DFT results

Within GGA-PBE, CuSiN2 (I-42d) (under 2.5 GPa pressure) is found to have a largest atomic spin magnetic moment of 0.499 μ_B.

Within GGA-PBEsol, TaAlO4 (Pc) is found to have a relative energy vs. the Pnc2 polymorph of -7.660 meV per atom.